Simulation summary

Within BEEF-vdW, In substituting for Ga in GaAl3N2P2 [P3m1] (1 in 4) (remark: doubtful: it includes the strain energy of another functional's geometry) is found to have a substitution energy of 0.6 eV.
The $\mathrm{Y_{Gd}}$ defect (15-fold site) in hexagonal As$_{7}$Gd$_{2}$Ni$_{12}$ [P$\bar{6}$, No. 174] (1 out of 4) was studied in SevenNet-0 (machine-learned potential), where its substitution energy equals 0.1 eV.
Within r2SCAN+D3(BJ)-ATM, the $\mathrm{As_{Te}}$ defect (site 5 of 5) in triclinic Bi$_{4}$STe$_{5}$ [P1, No. 1] (1 out of 15) is found to have a substitution energy of 1.2 eV.
Hf substituting for Sr (site 2 of 2) in Sr3TaAl2O9 [P-3m1] (1 in 9) was studied in r2SCAN+SOC (remark: doubtful: it includes the strain energy of another functional's geometry), where its substitution energy equals -3.2 eV.
Within PET-OMAD-S (machine-learned potential), the $\mathrm{Cl_{S}}$ defect in trigonal Mo$_{3}$NbSSe$_{7}$ [P3m1, No. 156] (1 out of 4) (remark: doubtful: it includes the strain energy of another functional's geometry) is found to have a substitution energy of 0.7 eV.
Within PET-OMat-S (machine-learned potential), the $\mathrm{In_{Zn}}$ defect in monoclinic BaSr$_{2}$Zn [C2/m, No. 12] (1 out of 8) is found to have a substitution energy of -0.5 eV.
Cu substituting for Au in Be12Au [I4/mmm] (1 in 4) was studied in DFT-PBEsol, where its substitution energy equals 0.4 eV.
Li substituting for Mg (site 2 of 3) in Mg5RhCu4 [P4/mmm] (1 in 20) was studied in DFT-r2SCAN, where its substitution energy equals 0.3 eV.
Within DFT-PBEsol, Zn substituting for Cu in stannite Cu2CdSiTe4 [I-42m] (1 in 8) (remark: doubtful) is found to have a substitution energy of 0.0 eV.
Within vdW-DF2, W substituting for Cu in Cu2ZnSnSe4 [I-42m] (1 in 8) (remark: doubtful: it includes the strain energy of another functional's geometry) is found to have a substitution energy of 2.0 eV.
Within PBEsol+D3, Sr substituting for Rb (8-fold site) in Rb2HgGeSe4 [I-4] (1 in 8) (remark: doubtful: it includes the strain energy of another functional's geometry) is found to have a substitution energy of -0.4 eV.
Within PET-OMAD-S (machine-learned potential), the $\mathrm{Ge_{C}}$ defect in CGaTa$_{2}$ MAX phase (1 out of 8) is found to have a substitution energy of 4.3 eV.
The $\mathrm{La_{Y}}$ defect (site 3 of 3) in trigonal MgY$_{2}$Zn$_{3}$ [P$\bar{3}$m1, No. 164] (1 out of 12) was studied in SevenNet-0 (machine-learned potential), where its substitution energy equals 0.1 eV.
Within PET-OMat-S (machine-learned potential), the $\mathrm{Hf_{Ti}}$ defect (6-fold site) in rhombohedral LiO$_{6}$ScTi$_{2}$ [R3, No. 146] (1 out of 8) is found to have a substitution energy of -1.4 eV.
Within DFT-HSE06, Hf substituting for Zr in ScZrAl [I4mm] (1 in 9) is found to have a substitution energy of 0.1 eV.
Within DFT-PBEsol, the $\mathrm{Pb_{B}}$ defect in tetragonal BCuO$_{2}$ [I$\bar{4}$2d, No. 122] (1 out of 10) is found to have a substitution energy of 5.4 eV.